DFT results

bixbyite indium sesquioxide, point defect Cu_In, charge -1, spin 1/2, on the In site with 6 O at a mean 2.19 Å, about C2 symmetry, nucleus: In with 6 O at 2.15 to 2.23 Å, 3.29 Å from the atom with the most spin, mean of 2 alike by HSE06 -> indium-115 quadrupole coupling constant eQV_zz/h 96.6 MHz, EFG asymmetry parameter η 0.88, net spin within the atom's Voronoi cell -0.001 electrons, s-projected spin magnetization within the atom's PAW sphere -0.001 electrons
InGaZnO4 (IGZO) (P2/m), point defect V_In, Ga and Zn ordered in rows, charge 0, spin 1/2, on the In site with 6 O at a mean 2.19 Å, about C1 symmetry, nucleus: In with 6 O at 2.08 to 2.39 Å, 3.13 Å from the atom with the most spin by HSE06 (remark: the state is in doubt) -> indium-115 quadrupole coupling constant eQV_zz/h 209 MHz, EFG asymmetry parameter η 0.45, net spin within the atom's Voronoi cell -0.001 electrons, s-projected spin magnetization within the atom's PAW sphere -0.001 electrons, l = 1 component of the spin population in the atom's PAW sphere -0.001 electrons